We ran r²SCAN+rVV10 on atomic H adsorbed on α-cristobalite SiO2(101) with 4.9 OCH3 per nm² (coverage 0.61 per nm²) (remark: at best metastable, as a reacted form is lower in r2SCAN+rVV10) and found that its deformation energy of the surface is 0.00 eV, its interaction energy of the deformed adsorbate and surface is -0.09 eV, its nonlocal dispersion term of the adsorption energy is -0.04 eV, its zero-point energy change on adsorption is 0.04 eV and its highest harmonic wavenumber of the adsorbate is 252 cm-1.
We ran r²SCAN+rVV10 on AlMe2Cl adsorbed on hydroxylated monoclinic HfO2(-111), with 2.3 terminal OH, 2.3 bridging OH and 2.3 H2O per nm² (not dissociated, surface concentration 0.76E14 cm-2) (remark: a bond of the surface opens) and found that its deformation energy of the surface is 0.98 eV, its deformation energy of the adsorbate is 0.78 eV, its interaction energy of the deformed adsorbate and surface is -4.02 eV and its nonlocal dispersion term of the adsorption energy is -0.39 eV.